Computed values

With N12, we obtain for CaAuBi2 (I4/mmm) (remark: doubtful: it includes the strain energy of another functional's geometry) a formation energy per atom of -0.46 eV/atom.